Calculated properties

DFT-HSE06 predicts that the point defect Ag_Si in 3C-silicon carbide (F-43m) has a shortest Ag–C separation, defect charge -2 of 2.14 Å and a Δr(Ag) from the lattice site, q = -2 of 0.01 Å.